Computed values

Formula & Space group & Case & Method & Remark & Electron effective mass [m_0] \\
\hline
ilmenite sodium bismuthate & - & sheared by +5.4% between the [11-20] and [1-100] axes & PBEsol & - & 0.35 \\
Al7As4Sb3 & R3m, No. 160 & +1% (0001) biaxial strain & revTPSS & - & 0.10 \\
ScLuSi2O7 & C2, No. 5 & keeping the YLuSi2O7 lattice & PBE & - & 2.72 \\
Mg3HgSTe3 & Pmm2 & -1% uniaxial strain along [100] & LAK & - & 0.22 \\
BiCs3SbBr9 & P3m1, No. 156 & - & AM05 & - & 0.37 \\
SnZrHf2O8 & R3m, No. 160 & - & r2SCAN+D3(BJ)-ATM & - & 1.52 \\
ScInN2 & P4/mmm, No. 123 & - & RPBE & doubtful: the gap is so narrow that the bands may be inverted & 0.08 \\
Pb2ZrSnO6 & Amm2 & +1% biaxial strain in the (001) plane & PBEsol & - & 0.33 \\
AlAuSSe & Cc, No. 9 & keeping the AgAlSSe lattice & PBE & - & 0.38 \\
Hf3SiO8 & Pmm2, No. 25 & - & BLYP & - & 0.55 \\
RbLiSe2 & P63/mmc & - & PBEsol & - & 0.61 \\
TiHfSe4 & Pc, No. 7 & - & LDA & doubtful: the gap is so narrow that the bands may be inverted & 1.76 \\